Ti₄SiC₂Sb (P6̄m2)
functional: r2SCAN
formation energy per atom: -0.79 eV atom⁻¹

Li₃Sc₂HfS₆ (C2/m)
functional: r2SCAN
electric field gradient V_zz at Sc: -0.41 ×10²¹ V/m²
η_Q(Sc): 0.08
modulus of the scandium nuclear quadrupole coupling e²Qq/h: 2.18 MHz
Sc NQR frequency ν_NQR (highest line): 0.466 MHz
electric field gradient V_zz at Hf: -2.84 ×10²¹ V/m²
η_Q(Hf): 0.02

ScZr₂NiIr₂Al₃ (Amm2)
functional: r2SCAN
lightness (L*): 79
CIELAB a*: -5
b* value: 3
CIE 1976 a,b chroma: 6

C16H12BrNO5S (P-1)
functional: r²SCAN+rVV10
hole band mass in a direction inclined at 14° to [100]: 5.3 mₑ
m* of holes at 14° from the normal to (001): 11 mₑ

CuZn2SnSe4 (I-42m)
functional: r²SCAN+rVV10
single-crystal elastic constant C11: 73.9 GPa
single-crystal elastic constant C12: 52.9 GPa
single-crystal elastic constant C13: 52.5 GPa
single-crystal elastic constant C33: 76.5 GPa
single-crystal elastic constant C44: 10.2 GPa
single-crystal elastic constant C66: 13.7 GPa

RbHgAsSe₃ (P2₁/m)
functional: r²SCAN+rVV10
NN As–Se separation: 2.38 Å
NN Hg–Se separation: 2.64 Å
NN Rb–Se separation: 3.42 Å

Y₂RuSnC (P4/mmm)
functional: r2SCAN
optical absorption per unit volume of a small spherical particle in water between 400 and 700 nm: 17 μm²/μm³
optical absorption per unit volume of a small spherical particle in water between 700 and 1350 nm: 7.2 μm²/μm³

MgMn5Br12 (C2/m)
functional: r²SCAN+U+rVV10
E_VBM − E_VBM(opposite spin): 0.14 eV
width of the fully spin-polarized energy window above the CBM: 0.22 eV

CsY(NH₂)₄ (C2/c)
functional: r2SCAN
NN N–H separation: 1.02 Å
NN Y–N separation: 2.36 Å
NN Cs–N separation: 3.23 Å

CrW₂O₆ (P3)
functional: r²SCAN+U
B_0: 244 GPa

sanguite (potassium copper trichloride) (P2₁/c)
functional: r²SCAN+rVV10
calculated smallest direct gap: 1.32 eV

K2TlPaSe4 (P2/m)
functional: r²SCAN+rVV10
b-axis electron effective mass: 3.5 mₑ

sodium metathioborate (R3̄c)
functional: r2SCAN
B_0: 22 GPa

Ni₇SnP₂ (I4/mmm)
functional: r2SCAN
worst-axis resistivity scaling figure of merit ρ_0 × λ: 25.9 ×10⁻¹⁶ Ω m²
spin polarisation of the current: 17 %

C₈H₂O₃Cl₂ (C2/c)
functional: r²SCAN+rVV10
effective electron mass at 6° to the c direction: 4.6 mₑ
m_e* at 6° from the (100) plane normal: 7.7 mₑ
b-axis electron effective mass: 13 mₑ

Zr₄InC₂P (P6̄m2)
functional: r2SCAN
electric field gradient V_zz at P: -0.62 ×10²¹ V/m²
η_Q(P): 0.00